Computed values

Within mTASK, the Va<sub>P</sub><sup>×</sup> defect (site 1 of 2) in tetragonal Mg<sub>2</sub>NaRbP<sub>2</sub> (P4mm, No. 99) (24-atom cell) is found to have a largest spin moment on one atom of 0.020 μB.